Calculated properties

Task: estimate the LAK ΔSCF on r²SCAN geometries result for a Ga atom (neighbours O at 1.86, 1.88, 1.95, 2.01 and 2.02 Å; nearest metal Zn at 2.79 Å; 2.38 Å from the defect) at an O vacancy (charge +2; the missing O was bonded to 1 In, 2 Ga and 1 Zn; nearest metals In at 2.3 Å, Zn at 2.3 Å, Ga at 2.4 Å, Ga at 2.7 Å and Ga at 2.9 Å) in amorphous-phase InGaZnO$_{4}$ (remark: not checked against measurements; a learned potential made the glass; includes a lasting rearrangement of the glass; without the cell's charged background, about 0.2 eV higher per unit of positive charge).
Answer: core-level Ga 2p binding-energy shift (relative to its element's mean in the defect-free film) -0.10 eV

Q: What does LAK ΔSCF on r²SCAN geometries give for a Ga atom (neighbours O at 1.86, 1.87, 1.95 and 2.17 Å; H at 1.57 Å; nearest metal Ga at 2.85 Å; 1.58 Å from the defect) at interstitial H (charge -1; as H on metal; nearest metals Ga at 1.6 Å, Ga at 2.8 Å, Ga at 2.9 Å, Ga at 3.0 Å and Ga at 3.2 Å) in amorphous-phase Ga$_{2}$O$_{3}$ (remark: not checked against measurements; a learned potential made the glass; usually not the lowest form at this charge; without the cell's charged background, about 0.2 eV higher per unit of positive charge)?
A: The core-level Ga 2p binding-energy shift (relative to its element's mean in the defect-free film) is -0.61 eV.